First-principles data

We ran r2SCAN meta-GGA on B_{i} migration in ferroelectric orthorhombic hafnium oxide (path: the lowest for long-range travel along one line, charge +3) (remark: a rival form or path lies close; not checked against measurements) and found that its ΔVm (> 0 if the migration barrier rises under compression) is -1.0 Å³, its dE_m/dε for in-plane biaxial strain, (001) plane (ε > 0 in tension) is -5 meV/% and its dE_m/dε (uniaxial stress ∥ [100], tensile ε > 0) is -1 meV/%.
We ran RPBE on B_{i} migration in alpha-titanium (path: the lowest for long-range travel within one plane) (remark: the same calculation in PBEsol missed its lab check) and found that its ΔVm (> 0 if the migration barrier rises under compression) is -1.2 Å³, its dE_m/dε for in-plane biaxial strain, (001) plane (ε > 0 in tension) is -10 meV/%, its lowest (signed) strain coefficient of the migration energy among orientations, under uniaxial tension along [100] is -58 meV/% and its max. dE_m/dε over orientations (uniaxial stress ∥ [100], tensile ε > 0) is 24 meV/%.
We ran GGA-PBEsol on diffusion of In-site Ga via In vacancies in bixbyite indium oxide [No. 206] (path: the lowest for long-range travel, charge -3) (remark: a rival form or path lies close; not checked against measurements) and found that its ΔVm (> 0 if the migration barrier rises under compression) is -0.2 Å³, its biaxial strain sensitivity of the activation energy for migration, (001) plane, tension positive, signed minimum over orientations is -114 meV/%, its biaxial strain sensitivity of the activation energy for migration, (001) plane, tension positive, signed maximum over orientations is 123 meV/%, its lowest (signed) strain coefficient of the migration energy among orientations, under uniaxial tension along [110] is -76 meV/% and its max. dE_m/dε over orientations (uniaxial stress ∥ [110], tensile ε > 0) is 90 meV/%.
When C_{i} migration in w-aluminum nitride (path: the lowest for long-range travel within one plane, charge +2) is calculated with r2SCAN meta-GGA (remark: a rival form or path lies close; not checked against measurements), the ΔVm (> 0 if the migration barrier rises under compression) is -4.0 Å³, the dE_m/dε for in-plane biaxial strain, (001) plane (ε > 0 in tension) is 134 meV/%, the lowest (signed) strain coefficient of the migration energy among orientations, under uniaxial tension along [100] is -23 meV/% and the max. dE_m/dε over orientations (uniaxial stress ∥ [100], tensile ε > 0) is 132 meV/%.
We ran HSE06 hybrid DFT on C migration by the interstitial mechanism in diamond cubic Si [Fd-3m] (path: the lowest for long-range travel, charge 0) (remark: the same calculation in r2SCAN missed its lab check) and found that its ΔVm (> 0 if the migration barrier rises under compression) is -5.2 Å³, its biaxial strain sensitivity of the activation energy for migration, (001) plane, tension positive, signed minimum over orientations is -91 meV/%, its biaxial strain sensitivity of the activation energy for migration, (001) plane, tension positive, signed maximum over orientations is 105 meV/%, its lowest (signed) strain coefficient of the migration energy among orientations, under uniaxial tension along [110] is -52 meV/% and its max. dE_m/dε over orientations (uniaxial stress ∥ [110], tensile ε > 0) is 96 meV/%.
When Na_{i} migration in rocksalt magnesium oxide (path: the lowest for long-range travel, charge +1) is calculated with r2SCAN meta-GGA (remark: a rival form or path lies close; not checked against measurements), the ΔVm (> 0 if the migration barrier rises under compression) is 2.0 Å³, the biaxial strain sensitivity of the activation energy for migration, (001) plane, tension positive, signed minimum over orientations is -325 meV/%, the biaxial strain sensitivity of the activation energy for migration, (001) plane, tension positive, signed maximum over orientations is 118 meV/%, the lowest (signed) strain coefficient of the migration energy among orientations, under uniaxial tension along [110] is -174 meV/% and the max. dE_m/dε over orientations (uniaxial stress ∥ [110], tensile ε > 0) is 56 meV/%.
We ran GGA-PBEsol on He_{i} migration in diamond-cubic germanium (path: the lowest for long-range travel, charge 0) (remark: the same calculation in r2SCAN missed its lab check) and found that its ΔVm (> 0 if the migration barrier rises under compression) is 2.6 Å³, its dE_m/dε for in-plane biaxial strain, (001) plane (ε > 0 in tension) is -13 meV/%, its lowest (signed) strain coefficient of the migration energy among orientations, under uniaxial tension along [110] is -22 meV/% and its max. dE_m/dε over orientations (uniaxial stress ∥ [110], tensile ε > 0) is 10 meV/%.
We ran GGA-PBEsol on Sn_{i} migration in β-gallium oxide (path: the lowest for long-range travel along one line, charge +2) (remark: a rival form or path lies close; not checked against measurements) and found that its ΔVm (> 0 if the migration barrier rises under compression) is 1.3 Å³, its dE_m/dε for in-plane biaxial strain, (001) plane (ε > 0 in tension) is 54 meV/% and its dE_m/dε (uniaxial stress ∥ [100], tensile ε > 0) is -64 meV/%.
We ran r2SCAN meta-GGA on Li migration by the interstitial mechanism in zinc-blende GaAs [F-43m] (path: the lowest for long-range travel, charge +1) (remark: a rival form or path lies close; this method missed its lab check) and found that its ΔVm (> 0 if the migration barrier rises under compression) is 2.4 Å³, its dE_m/dε for in-plane biaxial strain, (001) plane (ε > 0 in tension) is -12 meV/%, its lowest (signed) strain coefficient of the migration energy among orientations, under uniaxial tension along [110] is -15 meV/% and its max. dE_m/dε over orientations (uniaxial stress ∥ [110], tensile ε > 0) is 2 meV/%.
We ran HSE06 hybrid DFT on diffusion of Si-site P via Si vacancies in 4H-silicon carbide (path: the lowest for long-range travel within one plane, charge +1) (remark: a change of spin could lower the barrier; a rival form or path lies close; not checked against measurements) and found that its ΔVm (> 0 if the migration barrier rises under compression) is 12.5 Å³, its dE_m/dε for in-plane biaxial strain, (001) plane (ε > 0 in tension) is -186 meV/%, its lowest (signed) strain coefficient of the migration energy among orientations, under uniaxial tension along [100] is -134 meV/% and its max. dE_m/dε over orientations (uniaxial stress ∥ [100], tensile ε > 0) is 47 meV/%.
We ran HSE06 hybrid DFT on B_{i} migration in zincblende aluminum arsenide (path: the lowest for long-range travel, charge +1) (remark: a rival form or path lies close; not checked against measurements) and found that its ΔVm (> 0 if the migration barrier rises under compression) is -9.9 Å³, its biaxial strain sensitivity of the activation energy for migration, (001) plane, tension positive, signed minimum over orientations is 31 meV/%, its biaxial strain sensitivity of the activation energy for migration, (001) plane, tension positive, signed maximum over orientations is 58 meV/%, its lowest (signed) strain coefficient of the migration energy among orientations, under uniaxial tension along [110] is 12 meV/% and its max. dE_m/dε over orientations (uniaxial stress ∥ [110], tensile ε > 0) is 28 meV/%.
When Sn_{i} migration in cuprite (cuprous oxide) (path: the lowest for long-range travel, charge +2) is calculated with HSE06 hybrid DFT (remark: a rival form or path lies close; not checked against measurements), the ΔVm (> 0 if the migration barrier rises under compression) is -10.1 Å³, the biaxial strain sensitivity of the activation energy for migration, (001) plane, tension positive, signed minimum over orientations is -29 meV/%, the biaxial strain sensitivity of the activation energy for migration, (001) plane, tension positive, signed maximum over orientations is 50 meV/%, the lowest (signed) strain coefficient of the migration energy among orientations, under uniaxial tension along [110] is -46 meV/% and the max. dE_m/dε over orientations (uniaxial stress ∥ [110], tensile ε > 0) is 26 meV/%.
We ran RPBE on diffusion of Ti-site In via Ti vacancies in osbornite (titanium nitride) (path: the lowest for long-range travel) (remark: a rival form or path lies close; not checked against measurements) and found that its ΔVm (> 0 if the migration barrier rises under compression) is 7.4 Å³, its biaxial strain sensitivity of the activation energy for migration, (001) plane, tension positive, signed minimum over orientations is -260 meV/%, its biaxial strain sensitivity of the activation energy for migration, (001) plane, tension positive, signed maximum over orientations is -151 meV/%, its lowest (signed) strain coefficient of the migration energy among orientations, under uniaxial tension along [100] is -106 meV/% and its max. dE_m/dε over orientations (uniaxial stress ∥ [100], tensile ε > 0) is -17 meV/%.
When W migration by the interstitial mechanism in monoclinic ZrO2 [P21/c] (path: the lowest for long-range travel along one line, charge +2) is calculated with HSE06 hybrid DFT (remark: a rival form or path lies close; not checked against measurements), the ΔVm (> 0 if the migration barrier rises under compression) is 4.8 Å³, the dE_m/dε for in-plane biaxial strain, (001) plane (ε > 0 in tension) is -215 meV/% and the dE_m/dε (uniaxial stress ∥ [100], tensile ε > 0) is -7 meV/%.
We ran r2SCAN meta-GGA on diffusion of Rh-site vanadium via Rh vacancies in rhodium (Rh) [No. 225] (path: the lowest for long-range travel) (remark: a rival form or path lies close; the same calculation in PBEsol missed its lab check) and found that its ΔVm (> 0 if the migration barrier rises under compression) is 2.8 Å³, its biaxial strain sensitivity of the activation energy for migration, (111) plane, tension positive, signed minimum over orientations is -103 meV/%, its biaxial strain sensitivity of the activation energy for migration, (111) plane, tension positive, signed maximum over orientations is -34 meV/%, its lowest (signed) strain coefficient of the migration energy among orientations, under uniaxial tension along [100] is -97 meV/% and its max. dE_m/dε over orientations (uniaxial stress ∥ [100], tensile ε > 0) is 20 meV/%.
When Zn_{i} migration in CuAu-I ordered In0.5Ga0.5As [No. 115] (an ordered alloy, path: the lowest for long-range travel within one plane, charge +2) is calculated with GGA-PBEsol (remark: a rival form or path lies close; not checked against measurements), the ΔVm (> 0 if the migration barrier rises under compression) is -4.2 Å³, the dE_m/dε for in-plane biaxial strain, (001) plane (ε > 0 in tension) is 13 meV/%, the lowest slope of migration energy versus tensile strain among orientations, uniaxial stress along [100] (tetragonal axes) is 2 meV/% and the (∂Em/∂ε)_max over orientations, uniaxial stress along [100] in the tetragonal setting, tension positive is 10 meV/%.